Calculated properties

[r²SCAN] Co7Al3 (010) (space group C2/m): γ_surf = 2.26 J/m^2
[r²SCAN] Nb5Ir (001) (space group Cmmm): γ_surf = 2.51 J/m^2
[r2SCAN+rVV10] Hf5Sn3 (space group P63/mcm), (21-30) surface: γ_surf = 1.90 J/m^2
[r²SCAN] Cu2ZnGeTe2S2 (10-1) (space group C2): γ_surf = 0.42 J/m^2
[r²SCAN] HoMg2Co9 (11-26) (space group R-3m): γ_surf = 1.93 J/m^2
[r2SCAN+rVV10] Bi2TeSe2 (space group R3m), (0001) surface: γ_surf = 0.17 J/m^2
[r2SCAN+rVV10] NbMo3 (space group Fm-3m), (331) surface: γ_surf = 3.49 J/m^2
[r²SCAN] Ba3IrO5 (space group Immm), (110) surface: γ_surf = 0.85 J/m^2
[r2SCAN+rVV10] MgZnGe2As4 (121) (space group I-4): γ_surf = 0.87 J/m^2
[r²SCAN] La2SnTe (10-14) (space group R-3m): γ_surf = 0.54 J/m^2
[r²SCAN] Fe5Ga2Si (space group C2/m), (100) surface: γ_surf = 1.55 J/m^2
[r²SCAN] Sr4Fe4O11 (110) (space group Cmmm) (remark: may be polar): γ_surf = 1.23 J/m^2
[r²SCAN] Na3WN3 (11-1) (space group Cc): γ_surf = 0.83 J/m^2
[r²SCAN] alpha-bismuth niobate (101): γ_surf = 0.71 J/m^2
[PBEsol] ZnAl5O8 (111) (space group F-43m): γ_surf = 0.17 J/m^2
[r²SCAN] AgVS2 (10-11) (space group P63/mmc): γ_surf = 0.94 J/m^2
[r²SCAN] Sn2MoO6 (110) (space group P42/mnm): γ_surf = 1.11 J/m^2
[r²SCAN] GaAl7O12 (0001) (space group R-3): γ_surf = 1.70 J/m^2
[r2SCAN+rVV10] Hf2ZnN (space group Cmcm), (001) surface: γ_surf = 2.05 J/m^2
[r²SCAN] Mg2ScSbO6 (0001) (space group R3) (remark: may be polar): γ_surf = 1.64 J/m^2
[r²SCAN] Rb2Te2 (space group Pbam), (110) surface: γ_surf = 0.22 J/m^2
[r²SCAN] Co2Ge3O8 (001) (space group Pmn21) (remark: may be polar): γ_surf = 0.84 J/m^2
[r²SCAN] MgZn4S5 (11-21) (space group P3m1): γ_surf = 0.60 J/m^2
[r²SCAN] ZrTiPd (100) (space group Amm2): γ_surf = 1.76 J/m^2
[r²SCAN] Ca2HgZnS4 (101) (space group I-42m): γ_surf = 0.38 J/m^2
[r²SCAN] fcc Ca (space group Fm-3m), (311) surface: γ_surf = 0.56 J/m^2
[r2SCAN+rVV10] Ti3NbO8 (10-1) (space group P2/m): γ_surf = 1.10 J/m^2
[r2SCAN+rVV10] Zr3Ag4Zn2 (100) (space group Cccm): γ_surf = 2.02 J/m^2
[r²SCAN] double perovskite barium indium niobate (211): γ_surf = 1.30 J/m^2
[r²SCAN] Fe8Co2Ga (50-1) (space group C2/m): γ_surf = 2.47 J/m^2
[r²SCAN] BaRh2Ga3 (space group Cmcm), (110) surface: γ_surf = 0.94 J/m^2
[r²SCAN] HfZrW4 (100) (space group F-43m): γ_surf = 3.39 J/m^2